DFT results

formula  symmetry  system  functional  remark  result
amorphous HfO2 with 6.7 F atoms/nm²  -  surface Hf atom (bonded to 7 O, and to F of the adsorbate; 3.8 Å below the adsorbate-free surface's top heavy atom) beside intact adsorbed BF3, areal coverage of 0.84 per square nanometer  HSE06 ΔSCF on r2SCAN+rVV10 geometries  its lab check passed, but had no case like this; one small patch, and a learned potential made the glass; the surface is metastable, as it has a lower form; less sure for a transition metal in a compound  Hf 4f7/2 CLS relative to the substrate component 0.71 eV
bixbyite indium oxide  -  Ga–N defect pair (GaIn–NO), charge +3, spin 1, on the In site with 6 O at a mean 2.19 Å, about C1 symmetry, nucleus: In with 5 O at 2.08 to 2.17 Å, 2.9 Å from the atom with the most spin  DD-PBE0 on HSE06 geometries  the ground state is unsure; the isotropic part lacks core polarization  Fermi contact hyperfine parameter a of ¹¹⁵In -21.4 MHz; axial component of the ¹¹⁵In hyperfine tensor, (A∥ − a_iso)/2 2.32 MHz
clean (111) surface of palladium  -  reacted Si2Cl6 (split into Cl3Si (on Pd), 2 × Cl (on Pd) and ClSi (on Pd)), areal coverage of 0.95 per square nanometer  r2SCAN on r2SCAN+rVV10 geometries  other products may be lower  work function of the adsorbate-covered surface 5.59 eV
amorphous indium gallium oxide with an atomic In:Ga ratio of 2:1  -  O atom (bonded to 1 In and 2 Ga; 3.71 Å from the defect) at interstitial H (charge +1; as a hydroxyl; nearest metals Ga at 2.4 Å, In at 2.6 Å, Ga at 2.7 Å, In at 2.7 Å and Ga at 2.8 Å)  DFT-r2SCAN  such values missed their lab check; a learned potential made the glass  NQCC C_Q for ¹⁷O 5.50 MHz; asymmetry ηQ of the quadrupole coupling tensor 0.13
ordered Mg0.5Zn0.5O  Pmc21, no. 26  K at the Mg position (KMg), ordered phase of the alloy  r2SCAN with HSE06 band edges  a further charge may be stable; this method missed its lab check  highest thermodynamically stable charge state 0.00 e; q_min (lowest stable charge state) -1 e
gallium nitride  -  Ca–Mg defect pair (CaGa–MgGa), charge -1, spin 1/2, about Cs symmetry, nucleus: Ga with 4 N at 1.90 to 1.97 Å, 3.43 Å from the atom with the most spin, mean of 2 alike  DFT-HSE06  the isotropic part lacks core polarization  ⁶⁹Ga isotropic hyperfine coupling -3.09 MHz; anisotropic part (A∥ − a_iso)/2 of the ⁶⁹Ga hyperfine interaction 0.43 MHz
silicon carbide  F-43m, no. 216  substitutional Sn on the Si site at the Si-core 90° Shockley partial, Burgers vector 1/6⟨112⟩, line along ⟨110⟩, glide plane (111), core structure: glide set, with the double-period reconstruction, one defect per 12.3 Å of line  DFT-r2SCAN  this method missed its lab check in Si  defect–dislocation binding energy for q = 0, positive for attraction 0.93 eV
Sc segregated to the coincidence interface between Mo(110) and TiN(001)  -  substitutional on Mo (3.2 Å from the interface plane, one solute per 0.84 nm²), 12:10 commensurate cells, misorientation 26.2°, TiN strains -1.9% and -4.1%  DFT-r2SCAN  not checked against measurements; an idealized interface, with no sites tried inside the TiN  E_seg vs. substitutional solute in bulk Mo (E_seg < 0: segregation favored) -0.44 eV